DFT results

[r2SCAN meta-GGA] cubic intermetallic RuAl (Pm-3m, No. 221), V_Al–B complex, B next to 8 Ru and 6 Al, including the vacancy's formation, B taken from B2H6 with release of H2, removed Al referred to the pure element (remark: not checked against measurements): solution energy without ZPE correction = 2.35 eV, heat of solution with zero-point correction = 1.95 eV
[optB88-vdW//rev-vdW-DF2] the reaction C2H5* → CH3* + CH2* on Mo(111) (remark: the same calculation in rev-vdW-DF2 missed its lab check): activation barrier relative to the adsorbed reactant = 1.07 eV
[DD-RSH-CAM] cubic Y₂O₃ (Ia-3, No. 206), silver-on-yttrium substitution, on the 8a site with 6 O neighbours at a mean 2.28 Å: most positive stable charge = 2 e
[RPBE//rev-vdW-DF2] SiHCl(a) → SiCl(a) + H(a) on the Rh(111) facet (remark: not checked against measurements): ΔE_rxn (species adsorbed separately) = -0.83 eV
[DFT (PBEsol)] single adatom of Cu on the W(110) substrate capped with one pseudomorphic Au layer (remark: not checked against measurements; the added element's arrangement is assumed): adatom migration barrier for hopping in the most favourable direction = 0.361 eV, Ea for exchange with a surface atom = 0.829 eV
[r2SCAN+rVV10] Zr(NMe2)4 adsorbed on amorphous SiO2 with 4.1 Si-CH3 per nm², coverage 0.69 per nm², intact (remark: one small patch, and a learned potential made the glass): shortest nonbonded Zr···H distance between adsorbate Zr and surface H = 3.25 Å, largest Zr-N bond length change, adsorbed minus free molecule = -0.017 Å
[r2SCAN+rVV10] bare Cu(111), reaction Hf(NMe2)4 → C8H23HfN4* + H* (by C-H scission; Hf(NMe2)4 = tetrakis(dimethylamido)hafnium) at a full inhibitor layer of methanethiol (bound by MeSH → CH3S* + ½ H2; 6.1 per nm²), 1.48 nm² cell (remark: an unconfirmed saddle; the inhibitors move aside, over an unknown barrier): Bader atomic charge of the Cu atom taking part in the reaction, at the transition state = 0.08 e, Bader atomic charge of the C atom taking part in the reaction, at the transition state = 0.54 e, Bader atomic charge of the H atom taking part in the reaction, at the transition state = -0.18 e
[r2SCAN on r2SCAN+rVV10 geometries] unsupported 6-cation-layer (010) slab cleaved from ferroelectric o-HfO₂ (Pca21), polar axis c, with 2 NH3 taken up on each face per 26 Å² cell (remark: not checked against measurements): surface formation energy (mean of both faces, relative to the crystal and free NH3 at 0 K) = 0.70 J/m², E − E_ref (ref.: bulk monoclinic P21/c with isolated NH₃ at 0 K) = 252.4 meV per cation, energy of the parent bulk crystal relative to the bulk monoclinic (P21/c) phase = 61.7 meV per cation, ΔE per adsorbed NH₃ with respect to the clean film (negative when adsorption is favored) = -1.137 eV
[rev-vdW-DF2//r2SCAN+rVV10] clean ruthenium (0001) surface, pentakis(dimethylamido)tantalum adsorbed on a full inhibitor layer of acetylacetone (enol) (bound by Hacac → C5H7O2* + ½ H2; 2.5 per nm²), 1.57 nm² cell (remark: not checked against measurements): non-dissociative adsorption energy (negative if bound) = -0.91 eV
[r2SCAN meta-GGA] β-Si₃N₄, germanium-on-silicon substitution, charge -2, Ge relaxed off the site, like an interstitial beside a vacancy: off-center displacement of Ge = 1.63 Å
[ωB97M-V/SMD//B3LYP-D4] first transition state of Si-O bond breaking in the aqueous etching of SiO₂ by H₃PO₄ (modeled with the Si(OSiH₃)₂(OH)-OSiH₃ cluster), 3 further explicit waters, etchant at 1 mol/L, associative path; at this point: Si-O forms and 2 H transfers: Wiberg bond order (WBO) of the silicon–oxygen bond to the leaving group = 0.46, intrinsic atomic orbital partial charge on the central silicon atom = 1.87 e, IAO charge on the leaving O = -0.91 e, Si-O Wiberg bond order (forming bond) = 0.43
[HSE06 on r2SCAN geometries] a-InGaZnO₄ at a low density of 5.53 g/cm³, O atom (bonded to 2 In, 1 Ga and 1 Zn; 2.87 Å from the defect) at interstitial H (charge -1; as H on metal; nearest metals Ga at 1.5 Å, Ga at 2.5 Å, Ga at 2.6 Å, Zn at 3.2 Å and Ga at 3.4 Å) (remark: such values missed their lab check; a learned potential made the glass; usually not the lowest form at this charge; includes a lasting rearrangement of the glass): NQCC C_Q for ¹⁷O = -2.25 MHz
[ωB97M-V//r2SCAN+rVV10] NiCl₂ (10-14) surface, reaction Ni* + Cl* + iPrOH(g) → Ni(OiPr)* + HCl(g) at a top Ni atom (originally bonded to 5 Cl), 1.44 nm² cell (remark: not checked against measurements): energy change on ligand uptake = 0.43 eV
[ωB97M-V/SMD//B3LYP-D4] second transition state in the aqueous cleavage of the Si-C bond of Si(OH)F2-CH3 (a cluster model of a low-k organosilicate) by HF2⁻, 3 further explicit waters, etchant at 1 mol/L, associative path; at this point: Si-F forms and H transfer: Wiberg bond order (WBO) of the silicon–carbon bond to the leaving group = 0.73, intrinsic atomic orbital partial charge on the central silicon atom = 1.87 e, IAO charge on the leaving C = -0.93 e, Si-F Wiberg bond order (forming bond) = 0.19
[PBEsol + Kubo-Greenwood] cubic TaC (tantalum carbide) (Fm-3m, No. 225), fluorine atoms randomly occupying carbon lattice sites, 2.9 per 100 lattice sites, or 6% of the C sites, atoms at rest, averaged over directions (remark: not checked against measurements): residual resistivity ρ0 = 52.2 μΩ·cm, residual electrical resistivity normalized by defect concentration = 18 μΩ cm per % of sites
[r2SCAN meta-GGA] 4H-SiC (P63mc), Ir on Si's site, on the hexagonal site of Si, net spin 2 μB at charge -1 and 3 μB at charge -2 (remark: such values missed their lab check): PL FWHM (0 K, hole capture, initial charge -2) = 0.35 eV